Co3NiZr2 (space group R-3m) / DFT (PBE) / volume 13.8 Å³ per atom
F3PY2 (space group Cmmm) / GW (G0W0 from PBE) / computed band gap 2.54 eV